According to a collision-limit estimate on ωB97M(2)//PBE0-D3(BJ), the gas-phase reaction [Sr(acac)2]2 → 2 Sr(acac)2 (acac: acetylacetonato) (remark: not checked against measurements) has a log10 of an upper bound on the high-pressure rate constant in s⁻¹ at 200 °C of -0.9, a log10 of an upper bound on the high-pressure rate constant in s⁻¹ at 300 °C of 2.6 and a log10 of an upper bound on the high-pressure rate constant in s⁻¹ at 400 °C of 5.1.

According to a collision-limit estimate on PBE0-D3(BJ), the gas-phase reaction Mo(NtBu)2Cl2 → Mo(NtBu)2Cl + Cl (remark: not checked against measurements) has a log10 of an upper bound on the high-pressure rate constant in s⁻¹ at 200 °C of -27.5, a log10 of an upper bound on the high-pressure rate constant in s⁻¹ at 300 °C of -19.6 and a log10 of an upper bound on the high-pressure rate constant in s⁻¹ at 400 °C of -14.0.

At the a collision-limit estimate on CCSD(T)//PBE0-D3(BJ) level, the gas-phase reaction TiCl3(NEt2) → TiCl3 + NEt2 (remark: not checked against measurements) shows a log10 of an upper bound on the high-pressure rate constant in s⁻¹ at 200 °C of -16.4, a log10 of an upper bound on the high-pressure rate constant in s⁻¹ at 300 °C of -10.2 and a log10 of an upper bound on the high-pressure rate constant in s⁻¹ at 400 °C of -5.8.

According to a collision-limit estimate on PBE0-D3(BJ), the gas-phase reaction GaH2(NEt2) → GaH(NEt2) + H (remark: not checked against measurements) has a log10 of an upper bound on the high-pressure rate constant in s⁻¹ at 200 °C of -19.2, a log10 of an upper bound on the high-pressure rate constant in s⁻¹ at 300 °C of -12.9 and a log10 of an upper bound on the high-pressure rate constant in s⁻¹ at 400 °C of -8.4.

At the a collision-limit estimate on ωB97M-V//PBE0-D3(BJ) level, the gas-phase reaction SnBr → Sn + Br (remark: not checked against measurements; spin-orbit coupling is treated only roughly) shows a log10 of an upper bound on the high-pressure rate constant in s⁻¹ at 200 °C of -19.7, a log10 of an upper bound on the high-pressure rate constant in s⁻¹ at 300 °C of -13.8 and a log10 of an upper bound on the high-pressure rate constant in s⁻¹ at 400 °C of -9.7.

According to a collision-limit estimate on CCSD(T)//PBE0-D3(BJ), the gas-phase reaction SiHEt3 → SiEt3 + H (remark: not checked against measurements) has a log10 of an upper bound on the high-pressure rate constant in s⁻¹ at 200 °C of -26.6, a log10 of an upper bound on the high-pressure rate constant in s⁻¹ at 300 °C of -19.0 and a log10 of an upper bound on the high-pressure rate constant in s⁻¹ at 400 °C of -13.6.

According to a collision-limit estimate on ωB97M-V//PBE0-D3(BJ), the gas-phase reaction Y(OH)3 → Y(OH)2 + OH (remark: not checked against measurements) has a log10 of an upper bound on the high-pressure rate constant in s⁻¹ at 200 °C of -39.9, a log10 of an upper bound on the high-pressure rate constant in s⁻¹ at 300 °C of -29.9 and a log10 of an upper bound on the high-pressure rate constant in s⁻¹ at 400 °C of -22.8.

At the a collision-limit estimate on PBE0-D3(BJ) level, the gas-phase reaction BMe2(O2CH) → BMe2 + O2CH (remark: not checked against measurements) shows a log10 of an upper bound on the high-pressure rate constant in s⁻¹ at 200 °C of -37.4, a log10 of an upper bound on the high-pressure rate constant in s⁻¹ at 300 °C of -27.3 and a log10 of an upper bound on the high-pressure rate constant in s⁻¹ at 400 °C of -20.2.

At the a collision-limit estimate on ωB97M(2)//PBE0-D3(BJ) level, the gas-phase reaction AlCl(OiPr)2 → AlCl(OiPr) + OiPr (remark: not checked against measurements) shows a log10 of an upper bound on the high-pressure rate constant in s⁻¹ at 200 °C of -32.8, a log10 of an upper bound on the high-pressure rate constant in s⁻¹ at 300 °C of -23.5 and a log10 of an upper bound on the high-pressure rate constant in s⁻¹ at 400 °C of -17.0.

According to a collision-limit estimate on CCSD(T)//PBE0-D3(BJ), the gas-phase reaction RhCp(CO)(PMe3) → RhCp(PMe3) + CO (remark: not checked against measurements; a ground state's spin is unsure) has a log10 of an upper bound on the high-pressure rate constant in s⁻¹ at 200 °C of -9.4, a log10 of an upper bound on the high-pressure rate constant in s⁻¹ at 300 °C of -4.5 and a log10 of an upper bound on the high-pressure rate constant in s⁻¹ at 400 °C of -1.1.

According to a collision-limit estimate on ωB97M-V//PBE0-D3(BJ), the gas-phase reaction Fe(CO)4(PMe3) → Fe(CO)4 + PMe3 (remark: not checked against measurements; unsure, as CCSD(T) disagrees; a ground state's spin is unsure) has a log10 of an upper bound on the high-pressure rate constant in s⁻¹ at 200 °C of 0.4, a log10 of an upper bound on the high-pressure rate constant in s⁻¹ at 300 °C of 4.0 and a log10 of an upper bound on the high-pressure rate constant in s⁻¹ at 400 °C of 6.5.

According to a collision-limit estimate on CCSD(T)//PBE0-D3(BJ), the gas-phase reaction S(OH)2 → S(OH) + OH (remark: not checked against measurements) has a log10 of an upper bound on the high-pressure rate constant in s⁻¹ at 200 °C of -15.6, a log10 of an upper bound on the high-pressure rate constant in s⁻¹ at 300 °C of -9.7 and a log10 of an upper bound on the high-pressure rate constant in s⁻¹ at 400 °C of -5.6.